Simulation summary

Cd4SSe2Te (Pm) | DFT-PBEsol (remark: without LO-TO splitting) | highest phonon wavenumber at q = 0 (without LO–TO splitting) 264 cm⁻¹
Ni₄GeSi₃ (R3) | SevenNet-l3i5 (machine-learned potential) | VRH shear modulus G 29.26 GPa | Young's modulus (Voigt–Reuss–Hill average) 82.84 GPa | C11 219.7 GPa | C12 139.6 GPa | C13 145.8 GPa | C33 178.7 GPa